DFT results

crystal & system & method & remark & result \\
\hline
pyrochlore bismuth stannate & ε$_{biax}$ = +4.5% in the (001) plane & WC & doubtful & reciprocal of the direction-averaged inverse hole effective mass 3.103 m_e \\
pyrite-type magnesium ditelluride & ε$_{biax}$ = +1.5% in the (111) plane & r2SCAN meta-GGA & - & reciprocal of the direction-averaged inverse hole effective mass 0.590 m_e; strain energy per atom 3.404 meV atom⁻¹; average in-plane stress (tensile positive) 1.227 GPa \\